Calculated properties

When TiGeSi (F222) is calculated with r2SCAN (remark: doubtful: it includes the strain energy of another functional's geometry), the formation energy from the elements is -0.4 eV atom⁻¹.

We ran LDA on SnZnO₂ (P4mm) (remark: doubtful: it includes the strain energy of another functional's geometry) and found that its formation energy from the elements is -1.3 eV atom⁻¹.

We ran PBEsol on MgCdCo₄O₈ (F-43m) (remark: doubtful: it includes the strain energy of another functional's geometry) and found that its formation energy from the elements is -1.3 eV atom⁻¹.

We ran RPBE on Zr₃GeSi₂N₈ (Pm) (remark: doubtful: it includes the strain energy of another functional's geometry) and found that its formation energy from the elements is -0.9 eV atom⁻¹.